At the HSE06 level, AuBa8N2 [No. 12] shows a K0 of 8 GPa.

According to GGA-PBEsol, Nb5MoN6 [P-31m] has a K0 of 339 GPa.

According to GGA-PBEsol, AlCoIr2 [No. 156] has a K0 of 257 GPa.

At the GGA-PBEsol level, GaInMg5Ca [No. 15] shows a K0 of 39 GPa.

At the PET-OMat-S (machine-learned potential) level, Au2Sc3Mg [No. 123] shows a K0 of 69 GPa.

According to PET-MAD-S 1.6 (machine-learned potential), TaRh2Ga [P4/mmm] has a K0 of 206 GPa.

At the GGA-PBEsol level, Ir2Ti2Gd [No. 69] shows a K0 of 155 GPa.

At the PET-OMat-S (machine-learned potential) level, MoCs2OF5 [No. 107] shows a K0 of 12 GPa.

At the PET-OMat-S (machine-learned potential) level, AuHfN [No. 59] (remark: doubtful) shows a K0 of 126 GPa.

At the MACE-MPA-0+D3(BJ) (machine-learned potential) level, InHgTeI [No. 156] shows a K0 of 17 GPa.

At the GGA-PBEsol level, Cu13Ni2 [No. 2] shows a K0 of 177 GPa.

According to PET-MAD-S 1.6 (machine-learned potential), SnAl3Ir2Cd2 [No. 8] has a K0 of 98 GPa.

According to PET-OMat-S (machine-learned potential), Co2MnGe [No. 123] has a K0 of 178 GPa.

At the r²SCAN level, iron (Fe) [No. 225] shows a K0 of 316 GPa. Experiment gives Fe (cubic) a bulk modulus of 166.93 GPa (298 K).

At the GGA-PBEsol level, LaYMg6 [P4/mmm] shows a K0 of 40 GPa.

According to GGA-PBEsol, AgScSrSSe2 [No. 63] has a K0 of 59 GPa.